compound, symmetry, method, shifted BPE referenced to the top of the valence band [eV]
MgCd2S3 (magnesium cadmium sulfide), Cmc21, derived from HSE06 and from an estimate of the branch point (r2SCAN), 2.119